DFT-PBE gives a neutral missing nitrogen atom (site 3 of 4) in trigonal ordered W0.5Mo0.5N (No. 156) (32-atom cell) a DOS within ~0.4 eV of E_F of 0.411 states/eV per atom.
DFT-PBE gives the (110) face of rock-salt TaC (11.0 Å film) a DOS within ~0.2 eV of E_F of 0.368 states/eV per atom.
DFT-PBE gives the (111) surface of diamond cubic Si (Fd-3m) (9.4 Å film, hydrogen-capped) a conduction band minimum below the vacuum level of 3.7 eV.
DFT-PBE predicts that Ag substituting for Mg in Mg3ZnTe4 (P-43m) (1 in 12) (remark: doubtful) has a total magnetic moment per cell of 0.190 μB and a maximum site-projected spin moment of 0.018 μB.
DFT-PBE gives the (010) face of monoclinic In2Ga3As4Sb (No. 8) (8.4 Å film) an IP of 4.8 eV.
PBE+D3(BJ) gives the neutral sulfur self-interstitial in trigonal ordered SnS1.5Se0.5 (No. 156) (under +1% of biaxial strain in the (0001) plane, 24-atom cell) a greatest distance moved by any host atom of 1.205 Å.
DFT-PBE predicts that tetragonal Sr2HfRuO6 (No. 87) (remark: doubtful: it includes the strain energy of another functional's geometry) has a ΔH_f of -2.5 eV atom⁻¹.
DFT-PBE predicts that the (11-20) face of rhombohedral CoFe (No. 166) (7.6 Å film) has an E_surf of 2.3 J/m^2.
DFT-PBEsol predicts that monoclinic Ge2BiSb3Te4Se4 (No. 8) (remark: doubtful: the cell and its end members may not have kept one structure) has a ΔE_mix vs. Cm Ge2BiSb3Te8 and Cm Ge2BiSb3Se8 of 22.89 meV atom⁻¹.
PET-OMat-S (machine-learned potential) predicts that the (11-20) face of trigonal TiNi3Al2 (No. 164) (4.1 Å film) has an E_surf of 1.6 J/m^2.
SevenNet-0 (machine-learned potential) gives a neutral Ga-on-V antisite in GaVC2 (R3m) (28-atom cell, from the pure elements) a formation energy E_f of 0.8 eV.
DFT-PBEsol gives a neutral missing arsenic atom in trigonal Ga2AlP2As (No. 156) (24-atom cell, from the pure elements) (remark: doubtful) a formation energy E_f of 3.5 eV.
WC predicts that a neutral V vacancy in VZn3 (Pm-3m) (32-atom cell) has a DOS within ~0.4 eV of E_F of 0.582 states/eV per atom.
PET-OMAD-S (machine-learned potential) predicts that the (11-20) face of α-LiAlO2 (No. 166) (14.0 Å film) has an E_surf of 2.2 J/m^2.
PET-MAD-S 1.6 (machine-learned potential) gives alpha-SnS (remark: doubtful: it includes the strain energy of another functional's geometry) a ΔH_f of -0.5 eV atom⁻¹. As measured, it has a formation enthalpy of -100 kJ/mol, or -0.5182 eV/atom (298 K).
DFT (r2SCAN) predicts that the (0001) face of 2H-Ag (7.2 Å film) has a calculated bandgap energy of 0.0 eV. When bulk Ag (phase not stated) is measured, the band gap is 0 eV (a metal, no gap).